{"compound": "wurtzite gallium nitride", "system": "gold interstitial defect, charge +2, spin 1/2, about Cs symmetry, nucleus: Ga with 4 N at 1.89 to 1.93 Å, 1.89 Å from the atom with the most spin, mean of 2 alike", "method": "DD-PBE0 on HSE06 geometries", "nuclear quadrupole coupling constant (NQCC) of gallium-69 [MHz]": 21.3, "Voronoi spin population of the atom [electrons]": -0.004}
{"compound": "solid Y(C15H26NSi)(C4H14NSi2)2 (C15H26NSi has SMILES Cc1c(C)c(C)[c-]([Si](C)(C)N2CCCC2)c1C, C4H14NSi2 has SMILES C[SiH](C)[N-][SiH](C)C)", "system": "molecular crystal, space group P21/c, 4 formula units per primitive cell", "method": "r2SCAN-D4//rev-vdW-DF2", "remark": "the same calculation in rev-vdW-DF2 missed its lab check on differences between like compounds", "static energy of sublimation ΔE_sub, phonons and molecular vibrations excluded [kJ/mol]": 146.6, "sublimation enthalpy at 298 K, estimated as the static lattice energy magnitude minus 2RT [kJ/mol]": 141.6, "van der Waals (D4) contribution to the static-lattice sublimation energy [kJ/mol]": 106.0}
{"compound": "a-HfO2/a-Al2O3 interface with a nearby oxygen vacancy", "system": "0.1 Å into the amorphous Al2O3 from interface 1, at a site bonded to 1 Al + 2 Hf", "method": "HISS", "remark": "one site in one model; the glass itself may hold the carrier; the same calculation in HSE06 missed its lab check", "-1/-2 trap level above the valence band edge of amorphous HfO2 [eV]": 6.28}
{"compound": "planar-constrained hexagonal h-AlN doped with Hf on 6.25% of cation sites and charge-balanced by 2.08% cation vacancies", "system": "clamped to the wurtzite phase's (0001) plane at -2% biaxial strain, one quasi-random Al44Hf3N48 cell", "method": "LDA", "remark": "the same calculation in HSE06 missed its lab check", "calculated band gap E_g (counting any defect levels) [eV]": 2.62}
{"compound": "one additional F atom incorporated in an amorphous Ru80P20 matrix", "system": "mean over cells, without zero-point energy", "method": "RPBE on rescaled r2SCAN geometries", "remark": "not checked against measurements; a most stable site has a host atom moved to another place, and a lower one may have been missed; leaves out a cell with no converged saddle; for H in metallic glasses such barriers are mostly above the measured ones; a learned potential made the glass", "diffusivity activation energy (E_a) [eV]": 1.86}
{"compound": "single Ni atom adsorbed on clean ZrN(100)", "method": "r2SCAN+rVV10", "remark": "the program warned about an electronic state", "distance to the closest Zr atom at the transition state for the easiest surface hop [Å]": 2.52, "saddle-point height over the outermost atom of the clean surface, lowest-energy hopping path [Å]": 1.99, "Bader charge at the transition state for the most favourable hop [e]": -0.69, "magnitude of the adatom's Hirshfeld spin moment at the transition state of the lowest-barrier hop [μ_B]": 0.00}
{"compound": "bare Ni(111)", "system": "ordered monolayer of the alcohol C4H10O (R-OH → RO* + ½ H2, R = butyl), 4.81 molecules per nm², 1 per cell", "method": "BEEF-vdW on rev-vdW-DF2 geometries", "remark": "not checked against measurements", "reaction energy per molecule relative to the uncoated surface and gas-phase molecules (negative = favorable) [eV]": -0.42, "bare-surface work function Φ_0 [eV]": 5.28}
{"compound": "corundum (alumina)", "system": "calcium-zirconium pair (Ca(Al)–Zr(Al)), in its lowest form at each charge", "method": "r2SCAN", "remark": "the supercell may bias an open shell's anisotropy; not checked against measurements", "biaxial strain coefficient of the formation energy ((001) plane, tensile strain positive) in charge state -1, Fermi energy at the valence-band maximum [meV/%]": -871, "slope of defect formation energy vs. tensile strain, uniaxial stress along [100], charge -1, Fermi level at the valence band edge [meV/%]": -307}
{"compound": "N on O's site in amorphous In-Ga-Zn oxide (In:Ga:Zn = 4:1:1)", "system": "at an O site originally bonded to In at 2.04 Å, In at 2.09 Å, In at 2.12 Å", "method": "HISS", "remark": "a learned potential made the glass; not checked against measurements, and a related check on crystals missed; a single hole may be bound too weakly; one site in one model", "effective electron correlation energy (U) [eV]": 0.68}
{"compound": "Al2SiO5/GaN(0001) interface with a nearby oxygen vacancy", "system": "2.5 Å into the amorphous Al2SiO5 from interface 2, the N face, (000-1), of GaN against Al2SiO5, at a site bonded to 1 Al + 1 Si", "method": "HSE06", "remark": "one site in one model; shallow levels aren't counted; a nearby site is lower; a lower state of another sort isn't counted; a lower structure may be missing", "energetically favoured charge state with E_F at the top of the GaN valence band [e]": 2, "stable charge q at the GaN conduction-band edge Fermi level position [e]": 0.00}
{"compound": "wurtzite aluminum nitride", "space_group": "P63mc", "system": "lithium-hydrogen pair (Li(Al)–H(i)), charge +1, spin 1, about Cs symmetry, nucleus: N with 3 Al at 1.85 to 1.86 Å and 1 Li at 1.90 Å, 3.37 Å from the atom with the most spin", "method": "HSE06", "remark": "the ground state is unsure", "PAW-sphere p spin population of the atom [electrons]": 0.042}
{"compound": "non-crystalline InGaZnO4", "system": "In atom (neighbours O at 2.09, 2.12, 2.13 and 2.24 Å; H at 2.12 Å; nearest metal Ga at 3.27 Å; 2.12 Å from the defect) at an O vacancy holding one H (charge 0; as H on metal; the missing O was bonded to 3 In and 1 Zn; nearest metals Zn at 1.8 Å, In at 1.9 Å, In at 2.3 Å, In at 2.3 Å and Ga at 3.5 Å)", "method": "r2SCAN", "remark": "not checked against measurements; a learned potential made the glass; it may ionize in a larger cell; this method's Ga and In couplings were 30 to 70% too small in two measured radicals; the isotropic part lacks core polarization; this form is never the stable one in HSE06", "a_iso(¹¹⁵In) [MHz]": 330, "weakest principal hyperfine coupling to the indium-115 nucleus [MHz]": 312, "second-strongest principal hyperfine coupling to the indium-115 nucleus [MHz]": 313, "largest-magnitude principal value of the ¹¹⁵In hyperfine tensor [MHz]": 364}
{"compound": "beta-gallium oxide", "system": "aluminum interstitial defect, charge +3, no free-carrier scattering, 1e20 defects/cm³", "method": "HSE06 (partly with r2SCAN force constants) + T-matrix and Boltzmann transport", "remark": "the same calculation in r2SCAN missed its lab check on dopants that give free carriers; the defect's scattering is probably a little low", "average phonon-defect scattering rate at 1.5 THz due to force-constant changes only [ns⁻¹]": 25, "average phonon-defect scattering rate at 2 THz due to force-constant changes only [ns⁻¹]": 110, "average phonon-defect scattering rate at 3 THz due to force-constant changes only [ns⁻¹]": 240, "average phonon-defect scattering rate at 4 THz due to force-constant changes only [ns⁻¹]": 180, "average phonon-defect scattering rate at 6 THz due to force-constant changes only [ns⁻¹]": 180}
{"compound": "Si(110) with a monolayer of H (one on each outermost Si atom)", "system": "etch step (*Si)(*SiH)SiI2 → the surface without it + SiI2(g) (SiI2 leaving; once the site has reacted with 1 HI), 1.25 nm² cell", "method": "transition-state theory on HSE06-D3(BJ)//r2SCAN+rVV10", "remark": "r2SCAN+rVV10 missed its lab check on barriers", "barrier-crossing rate constant at 25 °C, expressed as log10(k/s⁻¹)": -10.7, "barrier-crossing rate constant at 250 °C, expressed as log10(k/s⁻¹)": -0.1, "barrier-crossing rate constant at 600 °C, expressed as log10(k/s⁻¹)": 5.5}
{"compound": "single Cu adatom on the Ru(0001) surface whose outermost layer is one-quarter Bi", "method": "transition-state theory on RPBE with PBEsol's prefactor", "remark": "not checked against measurements; the clean slab's structure differs between functionals; the added element's arrangement is assumed", "k_hop per path along the easiest direction (T = 25 °C) [s⁻¹]": 2100, "k_hop per path along the easiest direction (T = 100 °C) [s⁻¹]": 160000, "k_hop per path along the easiest direction (T = 250 °C) [s⁻¹]": 2.2e+07, "k_hop per path along the easiest direction (T = 400 °C) [s⁻¹]": 3.3e+08}
{"compound": "SiH3Cl adsorbed on Si-terminated IrSi(011) (axes b < a < c) precovered with 10.2 F per nm²", "system": "1.57 nm² cell", "method": "rev-vdW-DF2", "remark": "the surface itself rearranges; the layer rearranges into a lower form than its reference; an adsorbed state may be short-lived; it may split as it lands; the layer has a lower arrangement that the search missed; the search may have missed a lower arrangement of the layer; may include a further rebuilding of the surface", "shortest H-Ir distance (adsorbate H, surface Ir) [Å]": 1.89, "longest silicon-hydrogen bond length in the adsorbate [Å]": 1.57, "internal Si-Cl bond length of the adsorbate [Å]": 2.04}